DFT results

crystal, space group, system, functional, result
CaBeSbH, "P3m1, No. 156", -, SevenNet-0 (machine-learned potential), stiffness matrix element C44 20.67 GPa; ν (Hill average) 0.342; polycrystalline longitudinal sound velocity 4.190 km/s; isotropic aggregate V_S 2.055 km/s; Debye temperature (elastic) 264.8 K
CaIn, "Pm-3m, No. 221", cell parameters taken from CaLi, HSE12s+SOC, stiffness matrix element C44 23.36 GPa; polycrystalline longitudinal sound velocity 3.236 km/s; isotropic aggregate V_S 2.045 km/s; Debye temperature (elastic) 209.4 K
MgAl2P2, "P63/mmc, No. 194", -, DFT-PBEsol, stiffness matrix element C44 34.99 GPa; ν (Hill average) 0.248; polycrystalline longitudinal sound velocity 7.487 km/s; isotropic aggregate V_S 4.334 km/s; Debye temperature (elastic) 534.2 K
NaCoRhF6, "P312, No. 149", -, PET-OMat-S (machine-learned potential), stiffness matrix element C44 17.32 GPa; ν (Hill average) 0.291; polycrystalline longitudinal sound velocity 3.942 km/s; isotropic aggregate V_S 2.142 km/s; Debye temperature (elastic) 296.9 K